Simulation summary

* a shorted capacitor of polar (Pca21) Hf0.5Zr0.5O2 (001) between Ti-ended TiN(111) electrodes, 8 cation planes thick, ordered alloy, rock-salt TiN strained to fit the film, abrupt single-domain model, polarization counted from cubic fluorite, with 1/2 O added for each outermost cation at its top interface, polarized toward the top interface, at the interface that the polarization points away from: r2SCAN+rVV10 (remark: not checked against measurements) area-normalised count of contacts from film hafnium to electrode titanium 12.6 per nm², shortest contact distance between film Hf and electrode Ti atoms 2.92 Å, ⟨d⟩ of Hf(film)–Ti(electrode) contacts 3.40 Å